Simulation summary

crystal & symmetry & case & method & result \\
\hline
MgCuAs & P6_3/mmc, hexagonal & - & r²SCAN & density of electronic states g(E) within roughly 0.2 eV on either side of the Fermi level 0.048 states/eV per atom \\
NbRu2Ge & Fm-3m & on the lattice of HfRu2Ge & rev-vdW-DF2 & density of electronic states g(E) within roughly 0.2 eV on either side of the Fermi level 1.533 states/eV per atom; ⟨v_F⟩ 1.799 10⁵ m/s \\